Calculations on Li8PbO6 (space group R-3) (at 2.5 GPa) with r2SCAN (remark: doubtful) yield a hole effective mass (harmonic mean over directions) of 1.527 m0.